First-principles data

[RPBE] Ti on the Si sublattice at the (011) twin in C54 TiSi2, 0.88 solute atoms per square nanometre, a-axis shortest, c-axis longest (remark: not checked against measurements): segregation energy from the same sort of site in bulk TiSi2 (negative if bound) (most stable site) = -0.12 eV